First-principles data

crystal, symmetry, method, mean atomic volume [Å³/atom]
beta1-trinickel silicide, -, PET-OMat-S (machine-learned potential), 10.7
ordered W0.5Mo0.5O3, Pmc2_1, r²SCAN+rVV10, 12.3
Fe3PtPdNi, Amm2, MACE-MPA-0 (machine-learned potential), 13.3
In2SeS, P-6m2, PBE+D3(BJ), 27.7